First-principles data

Q: What does HSE06@PBE give for ordered Sn0.5Ge0.5Se0.25Te0.75 in Cm (+1.6% [001] uniaxial strain)?
A: The theoretical band gap is 0.60 eV.

Task: estimate the PBE+D3 result for ordered Ga0.5Al0.5Sb in Pmc21.
Answer: theoretical band gap 0.52 eV

Task: estimate the HSE06@PBE result for ordered In0.5Ga0.5AlO3 in R3.
Answer: theoretical band gap 4.78 eV

Q: What does HSEsol give for P4 Sc1 Y3 in Pm-3m?
A: The theoretical band gap is 0.00 eV.